{"formula": "TiSiC2", "sg": "P3m1", "case": "As substituting for C (site 6 of 6), 1 in 24", "xc": "LDA", "remark": "doubtful: it includes the strain energy of another functional's geometry", "substitution energy [eV]": 1.87}